Calculated properties

compound & symmetry & system & theory & remark & result & measured \\
\hline
Cl4 I2 Li3 Na3 & P2/m & (110)-oriented surface, d$_{slab}$ = 6.9 Å & HSE06@PBE & - & calculated smallest direct gap 5.057 eV & - \\
Bi1 Sb3 Se1 Te5 & Cm & - & PBE+D3(BJ) & - & lattice parameter a 7.373 Å; b lattice parameter 4.260 Å; c-axis length 19.92 Å & - \\
AlIn4GaTe3Se3 & - & sheet & GGA-PBEsol & doubtful & ionization energy 5.6 eV & - \\
Cs1 Rb1 & P4/mmm & (100)-oriented surface, d$_{slab}$ = 10.4 Å & GGA-PBE & - & mean NN distance 5.175 Å; film thickness (nucleus to nucleus) 7.869 Å; closest atom–atom distance 5.120 Å & - \\
NaScO2 & R-3m & Mg substituting for Na, under +4.5% of biaxial strain in the (0001) plane, 1 in 7 & SevenNet-l3i5 (machine-learned potential) & - & substitution energy E$_{sub}$ 0.8 eV & - \\
Mn1 Si4 Ta1 & C2/m & - & PET-OMat-S (machine-learned potential) & - & ΔH$_f$ -0.3 eV per atom & - \\
Ba1 Hf1 O9 Sr2 Ti2 & P$\bar{3}$m1 & - & SevenNet-l3i5 (machine-learned potential) & - & elastic stiffness c44 96.89 GPa; frequency of the highest optical mode at Γ in the computed cell 801.4 cm-1; Poisson's ratio ν$_H$ in the Hill approximation 0.256; polycrystalline longitudinal sound velocity 6.841 km/s; transverse wave speed c$_T$ in a polycrystalline solid 3.919 km/s; θ$_D$ from elastic constants 549.1 K & - \\
L10-ordered MnGa & - & (101)-oriented surface, d$_{slab}$ = 8.7 Å & GGA-PBEsol & doubtful: it includes the strain energy of another functional's geometry & E$_{surf}$ 1.7 J/m² & - \\
Al1 In1 N2 & P3m1 & - & HSE06@PBE & - & calculated smallest direct gap 2.059 eV & Al0.5In0.5N (alloy, wurtzite, P63mc): optical gap 2.56 eV (film, sputtered on sapphire, degenerate n-type 10^20-10^21 cm-3, Burstein-Moss shifted) \\
Ge5SSe2Te2 & Cm & (010) surface, 4.0 Å film & optB88-vdW & doubtful: it includes the strain energy of another functional's geometry & E$_{surf}$ 0.3 J/m² & - \\
Cu2 Pt1 & I4/mmm & (100)-oriented surface, d$_{slab}$ = 6.9 Å & rev-vdW-DF2 & - & work function φ 4.9 eV & - \\
Al4 Ga1 In1 N6 & Cm & - & PET-MAD-S 1.6 (machine-learned potential) & - & average volume per atom 11 A^3/atom & - \\